crystal, system, method, remark, "infrared intensity (per cell, field normal to the surface) [km/mol]"
α-cristobalite SiO2(101) surface with 4.9 single silanol groups per nm², "band of the antisymmetric N-H stretch of NH2 bonded to Hf (one mode per cell) at the reacting site after the step O-HfBr3* + NH3 → O-HfBr2(NH2)* + HBr (earlier: HfBr4 binds at O-H and loses Br as HBr), 1.6 nm² cell", PBEsol, not checked against measurements; another conformer than in r2SCAN+rVV10; the product may have lower forms, 10